Computed values

Nb<sub>2</sub>Mo<sub>2</sub>AlC<sub>3</sub> (P6<sub>3</sub>/mmc, hexagonal), Cd<sub>Al</sub> defect, Cd doping level: 25% | DFT-PBEsol | density of states N(E) averaged over approximately E<sub>F</sub> ± 0.4 eV 0.433 states/eV per atom
CaTi2O4 (Cmcm), Ba substituting for Ca, 1 in 6 | BEEF-vdW (remark: doubtful: it includes the strain energy of another functional's geometry) | ΔE<sub>sub</sub> 1.80 eV
C15 ScAl<sub>2</sub>, Ge<sub>Al</sub> defect, 1/16 substitution | DFT-r2SCAN | ΔE<sub>sub</sub> 0.01 eV
Fe<sub>2</sub>Ir (C2/m, monoclinic), (001) slab, thickness t = 5.8 Å | r²SCAN+rVV10 | workfunction 4.86 eV
MgYZn (P-62m, hexagonal) | DFT-r2SCAN | density of states N(E) averaged over approximately E<sub>F</sub> ± 0.4 eV 0.665 states/eV per atom
ordered Ba<sub>0.5</sub>Sr<sub>0.5</sub>BiCuS<sub>3</sub> (Amm2, orthorhombic) | DFT-r2SCAN | crystallographic density D<sub>x</sub> 5.686 g/cm3 | mean nearest-neighbour (NN) spacing 2.567 Å | a-axis lattice constant 10.49 Å | b lattice parameter 4.041 Å | c-axis length 13.26 Å | average distance d<sub>avg</sub> from Ba to the 6 nearest atoms 3.182 Å
NpPd<sub>2</sub>Ge<sub>2</sub> (I4/mmm, tetragonal) | DFT-HSE06 | net magnetization 0.84 μB/atom
KTiF<sub>2</sub>Cl<sub>2</sub> (P4/mmm, tetragonal), Na<sub>K</sub> defect, 1/4 substitution | DFT-r2SCAN | density of states N(E) averaged over approximately E<sub>F</sub> ± 0.4 eV 0.175 states/eV per atom | spin polarization P close to the Fermi level 98.96 % | total magnetization of the cell 4 Bohr magnetons | max. atomic spin moment m<sub>s</sub> 0.767 Bohr magnetons
RuCo<sub>6</sub> (R-3, rhombohedral), (10-11) slab, thickness t = 8.3 Å | DFT-HSE06 | theoretical bandgap energy 0.00 eV
Ti<sub>2</sub>Si<sub>3</sub> (P6<sub>3</sub>/mmc, hexagonal), W<sub>Ti</sub> defect, 1/16 substitution | mBEEF | density of states N(E) averaged over approximately E<sub>F</sub> ± 0.4 eV 0.518 states/eV per atom
Eu (P6<sub>3</sub>/mmc, hexagonal), (10-10) slab, thickness t = 9.9 Å | DFT-HSE06 | net magnetization 7.92 μB/atom
SrRh<sub>2</sub>Ga<sub>2</sub> (I4/mmm, tetragonal), (100) slab, thickness t = 8.6 Å | DFT-r2SCAN | workfunction 3.65 eV
CaRh<sub>2</sub>B<sub>2</sub> (Fddd, orthorhombic), (010) slab, thickness t = 4.6 Å | DFT-HSE06 | workfunction 4.23 eV
Sr<sub>2</sub>OsH<sub>6</sub> (Fm-3m, cubic), (110) slab, thickness t = 5.3 Å | DFT-HSE06 | surface energy σ 0.69 J/m²
ordered Rb<sub>0.2</sub>K<sub>0.8</sub>F (C2/m, monoclinic), (110) slab, thickness t = 10.8 Å | DFT-HSE06 | mean nearest-neighbour (NN) spacing 2.546 Å | slab thickness d between the centres of the outermost atoms 9.852 Å | minimum distance between any two atoms 2.373 Å
La<sub>3</sub>YSi<sub>4</sub> (Amm2, orthorhombic) | MACE-MPA-0 (machine-learned potential) | transverse wave speed c<sub>T</sub> in a polycrystalline solid 2.903 km/s | Debye temperature from elastic wave velocities 328.3 K
Sc4AuZnGa2 (R-3m) | rev-vdW-DF2 | density of states N(E) averaged over approximately E<sub>F</sub> ± 0.4 eV 0.738 states/eV per atom
TiPt<sub>6</sub>Sn (P4/mmm, tetragonal), neutral Ti<sub>Sn</sub> defect, 32-atom host supercell | DFT-PBEsol | density of states N(E) averaged over approximately E<sub>F</sub> ± 0.4 eV 0.500 states/eV per atom
Pd<sub>4</sub>Ag<sub>3</sub> (I4/mmm, tetragonal), (101) slab, thickness t = 8.3 Å | DFT-r2SCAN | surface energy σ 1.47 J/m²
KLa<sub>2</sub>TaO<sub>6</sub> (C2/m, monoclinic), Cl<sub>O</sub> defect (site 1 of 4), 1/24 substitution | MS0 (remark: doubtful: it includes the strain energy of another functional's geometry) | ΔE<sub>sub</sub> 4.40 eV
TiPd<sub>4</sub>Ni<sub>3</sub>Ge<sub>4</sub> (P-42m, tetragonal) | MACE-MPA-0 (machine-learned potential) | atomic volume 14.5 Å³ per atom
La6In2C (Fm-3m), Zn substituting for In, 1 in 8 | r²SCAN+rVV10 | density of states N(E) averaged over approximately E<sub>F</sub> ± 0.4 eV 0.940 states/eV per atom
RbKCdO<sub>2</sub> (I4mm, tetragonal), (110) slab, thickness t = 11.3 Å | DFT-HSE06 | mean nearest-neighbour (NN) spacing 2.276 Å | slab thickness d between the centres of the outermost atoms 8.806 Å | minimum distance between any two atoms 1.970 Å
La<sub>2</sub>Pt<sub>4</sub>Al<sub>3</sub>Si (P-4m2, tetragonal), Pd<sub>Pt</sub> defect (site 1 of 3), 1/16 substitution | DFT-r2SCAN | density of states N(E) averaged over approximately E<sub>F</sub> ± 0.4 eV 0.555 states/eV per atom
PbSn<sub>2</sub>S<sub>3</sub> (P-3m1, trigonal) | DFT-PBEsol | a-axis lattice constant 4.086 Å | c-axis length 10.04 Å
Ti<sub>2</sub>CrCN<sub>2</sub> (Immm, orthorhombic), (010) slab, thickness t = 8.3 Å | PBEsol+DMFT | max. long-lived d moment (PM state) 3.220 Bohr magnetons | largest instantaneous d-electron local moment 3.448 Bohr magnetons
FeNi5 (Cmmm), (010) surface, 5.2 Å film | HSEsol | max. atomic spin moment m<sub>s</sub> 3.304 Bohr magnetons
ordered CdSe<sub>0.25</sub>S<sub>0.75</sub> (P-43m, cubic) | DFT-r2SCAN | CdS–CdSe mixing energy (F-43m endmembers as reference) 4.351 meV per atom
Zr<sub>5</sub>TaGe<sub>4</sub> (P4/m, tetragonal), neutral Va<sub>Zr</sub> defect (4-fold site), 30-atom host supercell | DFT-PBEsol | density of states N(E) averaged over approximately E<sub>F</sub> ± 0.4 eV 0.572 states/eV per atom
LaY<sub>2</sub>Cu<sub>2</sub>Al<sub>7</sub> (C2/m, monoclinic), neutral Cu<sub>i</sub> defect, relative to the pure elements, supercell of 36 atoms | r²SCAN+D3(BJ) | formation energy 2.44 eV
ordered Ga<sub>0.125</sub>Al<sub>0.875</sub>Sb (P3m1, trigonal), Ti<sub>Al</sub> defect (site 3 of 7), 1/21 substitution | DFT-r2SCAN | total magnetization of the cell 1 Bohr magnetons | max. atomic spin moment m<sub>s</sub> 0.955 Bohr magnetons
Mo<sub>2</sub>C (R-3m, rhombohedral), (11-20) slab, thickness t = 7.4 Å | DFT-r2SCAN | density of states N(E) averaged over approximately E<sub>F</sub> ± 0.2 eV 0.766 states/eV per atom